Calculations on a free-standing (101) film of 6 cation layers cut from tetragonal (P42/nmc) Hf0.5Zr0.5O2 (indexed on a 3.6 × 3.6 × 5.2 Å cell, Hf and Zr in alternate planes, bare, doped with 1 Y for Hf and 1 interstitial H per 45 Å² cell, dopants in the outermost cation layer) with LDA on r²SCAN+rVV10 geometries (remark: the same calculation in r2SCAN+rVV10 missed its lab check; the doped film is only metastable with the dopants in the middle) yield an Y segregation energy relative to the slab centre (negative if favourable) of -2.165 eV per Y. Calculations on the heterogeneous reaction TiI4(gas) + 3 SiH3CH3(gas) → TiSi2(solid) + SiI4(gas) + 3 H2(gas) + 3 CH4(gas) with rev-vdW-DF2 (remark: this method missed its lab check, putting depositions too far uphill) yield an electronic energy of reaction of -0.99 eV, a reaction free energy ΔG(T = 200 °C, p_i = 1 bar for each gas) of -2.19 eV, a reaction free energy ΔG(T = 300 °C, p_i = 1 bar for each gas) of -2.45 eV and a reaction free energy ΔG(T = 400 °C, p_i = 1 bar for each gas) of -2.70 eV. Calculations on a 5-atom Zn cluster on bare RuAl(110) (lowest form found, unreacted with the surface) with r²SCAN+rVV10 (remark: this method missed its lab check; the program warned about an electronic state; the slab's magnetism may be an artefact) yield an energy per atom to break the cluster up completely into isolated adatoms on the surface of 0.17 eV, a formation energy per atom relative to the bulk metal of -0.48 eV, an E_b/n relative to isolated gas-phase atoms (positive = bound) of 2.16 eV and an energy cost of dividing into two surface-bound clusters with 3 and 2 atoms of 0.01 eV. With r²SCAN+rVV10, we obtain for the etch step (*C)2(*CH)CH + Br(g) → (*C)2(*CH)C• + HBr(g) (Br• taking H) on H-terminated diamond(100)-(2×1) with one H per dimer atom (1.01 nm² cell) (remark: not checked against measurements; the gas has taken charge in one state, which semilocal DFT tends to put too low; without the halogen atom's spin-orbit coupling) a ΔE_ads before reaction (negative if bound) of -0.77 eV. Calculations on gaseous Rh(dmae)2 (name: bis(2-dimethylaminoethoxo)rhodium) with G0W0@ωB97X-D3(BJ)//ωB97X-D3(BJ) (remark: not checked against measurements) yield a binding energy of occupied level 25, counted from the highest, with levels of like energy grouped of 16.6 eV, a binding energy of occupied level 26, counted from the highest, with levels of like energy grouped of 19.1 eV, a binding energy of occupied level 27, counted from the highest, with levels of like energy grouped of 20.8 eV, a binding energy of occupied level 28, counted from the highest, with levels of like energy grouped of 23.1 eV, a binding energy of occupied level 29, counted from the highest, with levels of like energy grouped of 23.4 eV and a binding energy of occupied level 30, counted from the highest, with levels of like energy grouped of 28.4 eV. With r²SCAN+rVV10 with HSE06 band edges, we obtain for the point defect I_Se in ordered Mg0.5Zn0.5Se [No. 115] (an ordered alloy, with the pure elements as reservoirs) (remark: not converged with the cell's size; not checked against measurements) an E_form (E_F at midgap) of 0.72 eV and a q minimizing the formation energy E_f(q) at E_F = E_g/2 above the VBM of 1 e. With r²SCAN+rVV10, we obtain for the reaction Mg-O + H2 → Mg-H + H-O of one molecule with one Mg-O bond in amorphous phase of MgSiO3 (at one 2.21 Å bond picked as typical, with the attacked Mg bonded to 5 O, and the leaving O to 2 Si and 1 Mg at angles of 90° and 120° to the bond, in the product) (remark: a learned potential made the glass; other bonds change too) a QTAIM charge of the attacked Mg center of 1.69 e, a Bader effective charge of the departing O atom of -1.54 e, a partial charge (Bader) on the attacking H of the molecule of -0.75 e and an AIM charge on the hydrogen atom being transferred of 0.68 e. With PBEsol, we obtain for randomly placed W atoms on Ir sites in IrAl [Pm-3m] (2.8 per 100 lattice sites, or 6% of the Ir sites) a density of states at the Fermi level of 0.18 states/(eV atom). With r²SCAN+rVV10 on rescaled PBEsol geometries, we obtain for the solute Mg on the (100) surface of Cu [Fm-3m] (unreconstructed, with the step along [011], on the vicinal (9 -1 1) surface with terraces 11.4 Å wide, one Mg per 7.6 Å of step, relative to Mg in place of a top-layer Cu atom in the terrace's middle) (remark: not checked against measurements) an E_site (solute replacing Cu at the step edge) of 0.01 eV, a site energy E_site of an impurity substituting for an outermost-layer Cu atom at the bottom of the step of 0.34 eV, a site energy of the solute adsorbed at the step, with a bulk reservoir for the extra copper atom of 0.06 eV and a terrace adatom site energy E_site (bulk reference for the extra host Cu atom) of 0.61 eV. With r²SCAN+rVV10, we obtain for 2% biaxially compressed free-standing ML 2H-WS2 containing one F_S defect (remark: such values missed their lab check) an ε(+/0) − E_v of 1.06 eV, a donor ionization energy (+/0) of 1.04 eV, an ε(+1/0) vs. vacuum of -4.80 eV, an acceptor ionization energy (0/-) of 1.92 eV, an E_c − ε(0/-) of 0.19 eV and an ε(0/-1) vs. vacuum of -3.94 eV. Calculations on a suspended (101)-oriented film, 0.39 nm in thickness, of ditantalum silicide [No. 140] (6 atomic layers, both faces Ta-terminated and cut 0.34 Å above the next Si layer) with PBEsol on rescaled r²SCAN geometries (remark: not checked against measurements) yield an energy ΔE above the bulk crystalline phase (T = 0 K) of 1.371 eV/atom and an excess energy per unit nominal surface area at 0 K of 2.70 J m⁻². With rev-vdW-DF2//r²SCAN+rVV10, we obtain for the reaction La(CH3COO)* + CH3COOH(g) → La(CH3COO)2* + H* (on O) at a top La atom (originally bonded to 6 O) on bare h-La2O3(0001) slab (1.20 nm² cell) (remark: not checked against measurements) a ΔE_uptake of the ligand of -1.86 eV.